Calculated properties

| Formula | Symmetry | Theory | Remark | Result |
|---|---|---|---|---|
| KLi2P | #225 | GGA-PBEsol | - | formation enthalpy -0.41 eV per atom |
| GaAl4P2As3 | I-4m2 | DFT-LDA | - | calculated Eg^dir 1.479 eV |
| Na2MgZnSbAs | #25 | BLYP+D3 | doubtful: the cell and its end members may not have kept one structure | ΔH_mix relative to Na2MgZnAs2 (P-4m2) and Na2MgZnSb2 (P-4m2) 12.45 meV/atom |
| CaIrFeGe2 | #22 | DFT-LDA | - | total magnetic moment per atom 0.23 μB/atom |